DFT results

Pt_Zr in monoclinic zirconium oxide (charge +2, spin 1, about C1 symmetry, nucleus: O with 1 Pt at 1.95 Å and 3 Zr at 2.27 to 2.65 Å, 3.02 Å from the atom with the most spin) was studied in DD-PBE0 on HSE06 geometries (remark: a lower, rearranged state exists), where its isotropic ¹⁷O hyperfine coupling a equals -10.6 MHz, its axial ¹⁷O hyperfine coupling b (A∥ = a + 2b) equals -21.1 MHz, its quadrupole coupling eQVzz/h of ¹⁷O equals 6.59 MHz and its net spin on the atom (in its Voronoi cell) equals 0.267 electrons.

Hf on Al's site next to La on Al's site in α-Al2O3 (R-3c) (charge +2, spin 1/2, about C1 symmetry, nucleus: O with 4 Al at 1.85 to 1.97 Å, 2.58 Å from the atom with the most spin) was studied in r2SCAN on HSE06 geometries (remark: in a test radical the isotropic part was over 25% off the all-electron value), where its isotropic ¹⁷O hyperfine coupling a equals -4.96 MHz and its axial ¹⁷O hyperfine coupling b (A∥ = a + 2b) equals -6.16 MHz.

A nearest-neighbor Ta_Hf–Hᵢ pair in monoclinic hafnium dioxide (#14) (charge +1, spin 1/2, about C1 symmetry, nucleus: O with 1 H at 1.91 Å, 1 Ta at 2.06 Å and 2 Hf at 2.08 to 2.14 Å, 2.06 Å from the atom with the most spin) was studied in HSE (remark: this charge is never the stable one), where its isotropic ¹⁷O hyperfine coupling a equals 3.54 MHz, its axial ¹⁷O hyperfine coupling b (A∥ = a + 2b) equals -3.91 MHz, its quadrupole coupling eQVzz/h of ¹⁷O equals -1.74 MHz, its field-gradient asymmetry η equals 0.52, its net spin on the atom (in its Voronoi cell) equals 0.039 electrons and its net p spin on the atom (in its PAW sphere) equals 0.005 electrons.